DFT results

Formula & Symmetry & Functional & Remark & Calculated band gap [eV] \\
\hline
Mg3SbP & R3c & HSE06 & - & 0.87 \\
Zr$_{4}$Sb$_{2}$O$_{11}$ & C2/c, monoclinic & HSE06 & - & 2.88 \\
iron(II) molybdate & C2/m & r²SCAN+U & - & 1.19 \\
Rb4K2Zr2Se2BrClF8 & P4mm & HSE06 & - & 4.71 \\
TiWS4 & P63/mmc & r²SCAN & - & 0.00 \\
Na$_{3}$Ni$_{7}$Al$_{6}$O$_{24}$ & Amm2, orthorhombic & HSE06 & - & 2.38 \\
NaLiTi$_{2}$H$_{2}$F$_{12}$ & C2/c, monoclinic & r²SCAN & - & 5.21 \\
Nd2CoMnO6 & P21/c & r²SCAN+U & 4f levels left out & 1.68 \\